First-principles data

At the HSE06 ΔSCF on r2SCAN geometries level, a defect pair of a substitutional C impurity at the Si site and a substitutional P impurity at the Si site in α-quartz silica (charge +1, atom: P with 4 O at 1.47 to 1.58 Å, part of the defect) (remark: such values missed their lab check, which had only other elements) shows a P 2p binding energy minus that of phosphorus substituting for silicon in charge state +1 of -1.80 eV.
At the r2SCAN ΔSCF level, a defect pair of a substitutional P impurity at the C site and H at an interstitial site in 4H-silicon carbide (4H polytype, charge 0, on the C site with 4 Si at 1.89 Å, atom: P with 4 Si at 2.14 to 2.23 Å, part of the defect) (remark: such values missed their lab check, which had only other elements) shows a P 2p binding energy minus that of phosphorus substituting for silicon in charge state +1 of -3.75 eV, a P 2p initial-state CLS vs. P_Si (q = +1) of -3.65 eV and a final-state relaxation contribution to the P 2p BE shift (reference: P on the Si sublattice at charge +1) of -0.10 eV.
According to r2SCAN ΔSCF, a substitutional Sb impurity at the In site in indium phosphide (InP) (charge 0, atom: P with 3 In at 2.57 Å and 1 Sb at 2.65 Å, 2.7 Å from the defect) (remark: such values missed their lab check, which had only other elements; one k-point can split like atoms by about 0.3 eV) has a change in phosphorus 2p binding energy from its perfect-crystal value of -0.08 eV, an initial-state contribution to the P 2p core-level shift relative to the perfect crystal of 0.19 eV and a final-state term of the P 2p CLS (referenced to the defect-free bulk) of -0.27 eV.
According to r2SCAN ΔSCF on HSE06 geometries, a P atom (bonded to 1 Si at 2.30 Å and 3 Ga at 2.36 to 2.41 Å; 1.3 Å into the GaP from the interface) in a stack of fully strained GaP on Si(001) (remark: atoms' shifts narrowly missed their lab check; one small model of the interface) has a core-level shift (CLS) of P 2p from its mean binding energy at interior sites of the GaP of 0.14 eV.
According to PBEsol ΔSCF on r2SCAN geometries, a substitutional P impurity at the O site in monoclinic gallium oxide (charge +1, on the O site with 3 Ga at 1.84 to 1.94 Å, atom: P with 1 O at 1.74 Å and 3 Ga at 2.22 to 2.24 Å, part of the defect) (remark: such values missed their lab check, which had only other elements) has a P 2p binding energy minus that of phosphorus substituting for gallium in charge state +2 of -4.09 eV.
At the r2SCAN ΔSCF level, a substitutional As impurity at the Ga site in gallium phosphide (GaP) (charge 0, atom: P with 3 Ga at 2.36 Å and 1 As at 2.47 Å, 2.5 Å from the defect) (remark: such values missed their lab check, which had only other elements) shows a change in phosphorus 2p binding energy from its perfect-crystal value of -0.02 eV, an initial-state contribution to the P 2p core-level shift relative to the perfect crystal of 0.30 eV and a final-state term of the P 2p CLS (referenced to the defect-free bulk) of -0.32 eV.
According to PBEsol ΔSCF on r2SCAN geometries, a defect pair of a substitutional O impurity at the S site and a substitutional P impurity at the S site in 2H-molybdenum disulfide (2H polytype, at the measured lattice, charge -1, atom: P with 3 Mo at 2.44 Å and 1 O at 2.81 Å, part of the defect) (remark: such values missed their lab check, which had only other elements) has a P 2p binding energy minus that of phosphorus substituting for sulfur in charge state -1 of 0.00 eV.
According to r2SCAN ΔSCF, a defect pair of a substitutional P impurity at the Si site and a missing N atom in beta-silicon nitride (P6_3/m, No. 176) (charge +2, on the N site with 3 Si at 1.73 to 1.74 Å, atom: P with 3 N at 1.68 to 1.72 Å, part of the defect) (remark: such values missed their lab check, which had only other elements) has a P 2p binding energy minus that of phosphorus substituting for silicon in charge state +1 of -1.00 eV, a P 2p initial-state CLS vs. P_Si (q = +1) of -0.52 eV and a final-state relaxation contribution to the P 2p BE shift (reference: P on the Si sublattice at charge +1) of -0.48 eV.
According to PBEsol ΔSCF on r2SCAN geometries, a substitutional P impurity at the O site in monoclinic hafnium oxide (charge -1, on the O site with 3 Hf at 2.04 to 2.14 Å, atom: P with 5 Hf at 2.38 to 3.06 Å and 8 O at 2.72 to 3.07 Å, part of the defect) (remark: such values missed their lab check, which had only other elements) has a P 2p binding energy minus that of phosphorus substituting for hafnium in charge state +1 of -7.79 eV.
According to r2SCAN ΔSCF, P on Si's site next to interstitial F in zinc-blende SiGe (F-43m) (an ordered alloy, charge 0, atom: P with 4 Ge at 2.37 to 2.45 Å and 1 F at 2.57 Å, part of the defect) (remark: such values missed their lab check, which had only other elements; one k-point can split like atoms by about 0.3 eV) has a P 2p binding energy minus that of phosphorus substituting for germanium in charge state +1 of -0.66 eV, a P 2p initial-state CLS vs. P_Ge (q = +1) of -0.46 eV and a final-state relaxation contribution to the P 2p BE shift (reference: P on the Ge sublattice at charge +1) of -0.20 eV.
At the PBEsol ΔSCF on HSE06 geometries level, a P atom (bonded to 4 In at 2.55 to 2.56 Å; 7.9 Å into the InP from the interface) in a stack of HfO2 on InP(001) with In termination (remark: atoms' shifts narrowly missed their lab check; one small model of the interface) shows a core-level shift (CLS) of P 2p from its mean binding energy at interior sites of the InP of 0.00 eV, a phosphorus 2p binding energy shift excluding final-state effects, measured from the average line inside the InP of 0.00 eV and a final-state contribution to the P 2p core-level shift relative to the mean line inside the InP of 0.00 eV.
According to PBEsol ΔSCF on HSE06 geometries, a P atom (bonded to 4 In at 2.55 to 2.56 Å; 8.2 Å into the InP from the interface) in a stack of epitaxial In0.5Ga0.5As constrained to the in-plane lattice of its InP(001) substrate (remark: atoms' shifts narrowly missed their lab check; one small model of the interface; the alloy is an ordered stand-in) has a core-level shift (CLS) of P 2p from its mean binding energy at interior sites of the InP of 0.00 eV, a phosphorus 2p binding energy shift excluding final-state effects, measured from the average line inside the InP of 0.00 eV and a final-state contribution to the P 2p core-level shift relative to the mean line inside the InP of 0.00 eV.
According to HSE06 ΔSCF, a P atom (bonded to 4 In at 2.55 to 2.56 Å; 8.0 Å into the InP from the interface) in a stack of Al2O3 on InP(001) with In termination (remark: atoms' shifts narrowly missed their lab check; one small model of the interface) has a core-level shift (CLS) of P 2p from its mean binding energy at interior sites of the InP of 0.01 eV.
According to r2SCAN ΔSCF, a defect pair of a substitutional P impurity at the N site and F at an interstitial site in gallium nitride (GaN) (charge +3, atom: P with 2 N at 1.71 to 1.79 Å and 3 Ga at 2.15 to 2.59 Å, part of the defect) (remark: such values missed their lab check, which had only other elements) has a P 2p binding energy minus that of phosphorus substituting for gallium in charge state +2 of -2.68 eV, a P 2p initial-state CLS vs. P_Ga (q = +2) of -2.36 eV and a final-state relaxation contribution to the P 2p BE shift (reference: P on the Ga sublattice at charge +2) of -0.32 eV.
At the PBEsol ΔSCF on r2SCAN geometries level, a substitutional P impurity at the O site in corundum (alumina) (charge +1, atom: P with 1 O at 1.84 Å and 4 Al at 2.13 to 2.34 Å, part of the defect) (remark: such values missed their lab check, which had only other elements) shows a P 2p binding energy minus that of phosphorus substituting for aluminum in charge state +2 of -6.42 eV.
At the r2SCAN ΔSCF level, a substitutional P impurity at the O site in zinc oxide (ZnO) (charge -1, atom: P with 4 Zn at 2.21 Å, part of the defect) (remark: such values missed their lab check, which had only other elements) shows a P 2p binding energy minus that of phosphorus substituting for zinc in charge state +3 of -8.95 eV, a P 2p initial-state CLS vs. P_Zn (q = +3) of -7.68 eV and a final-state relaxation contribution to the P 2p BE shift (reference: P on the Zn sublattice at charge +3) of -1.27 eV.
According to PBEsol ΔSCF on HSE06 geometries, a P atom (bonded to 3 Ga at 2.39 to 2.40 Å and 1 In at 2.53 Å; 0.7 Å into the In0.5Ga0.5P from the interface) in a stack of pseudomorphic In0.5Ga0.5P on GaAs(001) (remark: atoms' shifts narrowly missed their lab check; one small model of the interface; the alloy is an ordered stand-in) has a core-level shift (CLS) of P 2p from its mean binding energy at interior sites of the In0.5Ga0.5P of 0.08 eV, a phosphorus 2p binding energy shift excluding final-state effects, measured from the average line inside the In0.5Ga0.5P of 0.09 eV and a final-state contribution to the P 2p core-level shift relative to the mean line inside the In0.5Ga0.5P of -0.01 eV.